Calculated properties

| Crystal | Symmetry | System | Theory | Remark | Hole capture barrier from Marcus theory (initial charge state 0) [eV] |
|---|---|---|---|---|---|
| monoclinic HfO2 | P2_1/c | C-on-O substitution, O site type: 3 × Hf at mean 2.08 Å, spin polarization 1 μB at q = +1 and 0 μB at q = 0, metastable minimum used for q = 0 | DD-r²SCAN | it has rearranged away from the named sites; one charge is never the lowest (negative U); the carrier changes its orbital on the way; the host also self-traps holes; such barriers missed their lab check, and real ones can be far lower | 1.07 |
| diamond cubic Si | Fd-3m | Sb–N complex (Sb_Si–N_i), total magnetization (μB): 1 for q = +1, 0 for q = 0 | DFT (r2SCAN) | the carrier changes its orbital on the way; such barriers missed their lab check, and real ones can be far lower | 0.02 |